Simulation summary

Formula; Case; Theory; Remark; Activation barrier (from the molecule's lowest state beside the bond) [eV]
amorphous As2Se3; reaction As-As + HCl → As-Cl + H-As of one molecule with one As-As bond, at the bond with the lowest transition state found; r²SCAN on r²SCAN+rVV10 geometries; "barely checked against measurements; a learned potential made the glass; probably about 0.2 eV too low, to judge by coupled cluster on molecules; a higher saddle may lie on the way"; 1.00